Simulation summary

CsTlTe₂ in #119 / r²SCAN+rVV10 / net magnetization: 0.00 Bohr magnetons per atom
NaSi₂N₃ in #36 / r2SCAN / net magnetization: 0.00 Bohr magnetons per atom
ZnBe₄S₅ in #44 / r2SCAN / net magnetization: 0.00 Bohr magnetons per atom
(CO₂)(Cl₂O) in #38 / optB86b-vdW / net magnetization: 0.00 Bohr magnetons per atom
Fe₂IrZn in #123 / r2SCAN / net magnetization: 0.00 Bohr magnetons per atom
LaRu2B2 in Fddd / r2SCAN / net magnetization: 0.00 Bohr magnetons per atom
Cs2TlSbI6 in C2/m / r²SCAN+rVV10 / net magnetization: 0.00 Bohr magnetons per atom
CsTlF₂ in #225 / r²SCAN+rVV10 / net magnetization: 0.00 Bohr magnetons per atom
LiGa(CN₂)₂ in #12 / r²SCAN+D4 / net magnetization: 0.00 Bohr magnetons per atom
ScRu6P4 in P-6m2 / r2SCAN / net magnetization: 0.00 Bohr magnetons per atom
Na₅Pt₂H₆Cl in #119 / PBEsol / net magnetization: 0.00 Bohr magnetons per atom
Mg₂PbBi₂ in #164 / r²SCAN+rVV10 / net magnetization: 0.00 Bohr magnetons per atom
PrPt₂B₂C in #139 / r²SCAN+rVV10 (remark: 4f moments left out) / net magnetization: 0.00 Bohr magnetons per atom
CdSnO3 in Pnma / r2SCAN / net magnetization: 0.00 Bohr magnetons per atom
NaBiS₂ in #15 / r2SCAN / net magnetization: 0.00 Bohr magnetons per atom
NaCa₂Cu₃Sb₃ in #182 / r2SCAN / net magnetization: 0.00 Bohr magnetons per atom